{"formula": "CdIn2GeSb4", "sg": "I-42m", "xc": "the study of doping limits (r2SCAN, against HSE06's band edges)", "upper limit of the Fermi level under n-type doping, measured down from the CBM [eV]": -0.143, "VBM-referenced Fermi energy at the hole-doping limit [eV]": -0.02}